## Mg on Ga's site with added H near the interface of Si3N4 on the polar faces of Al0.25Ga0.75N, within Al₀.₂₅Ga₀.₇₅N at 3.1 Å from interface 1, formed by Si₃N₄ and the metal-polar (0001) surface of Al₀.₂₅Ga₀.₇₅N
r2SCAN results
remark: one site in one model; its depth differs with its charge; this method missed its lab check
N-H bond length, charge state 0: 1.024 Å
harmonic N-H stretch wavenumber, charge state 0: 3378 cm^-1
anharmonic N–H stretch-mode frequency at charge state 0: 3219 cm^-1
harmonic N–deuterium stretch wavenumber, q = 0: 2468 cm^-1
anharmonic N-D stretch wavenumber at charge state 0: 2383 cm^-1

## Si dangling bond (backed by three Si) with added NH2 near the interface of nitrided SiO2 on Si(001), located in Si, interface 1 at a distance of 1.4 Å
r2SCAN results
remark: one site in one model; its depth differs with its charge; this method missed its lab check
N-H bond length, charge state 0: 1.007 Å
harmonic N-H stretch wavenumber, charge state 0: 3612 cm^-1
anharmonic N–H stretch-mode frequency at charge state 0: 3471 cm^-1
harmonic N–deuterium stretch wavenumber, q = 0: 2640 cm^-1
anharmonic N-D stretch wavenumber at charge state 0: 2564 cm^-1